DFT results

Compound; System; Functional; Remark; Overall barrier (largest rise from any state to a later one, desorption included) [eV]
Rh(111) with a terrace F coverage of 4.0 nm⁻²; etch step *RhF + *F → RhF2(g) (the Rh is an adatom, and takes F from the terrace), lateral cell area of 0.99 nm²; r²SCAN+rVV10; "not checked against measurements; r2SCAN+rVV10's magnetism here may be an artefact; the open-shell product is less sure; the saddle may be that of another motion"; 3.40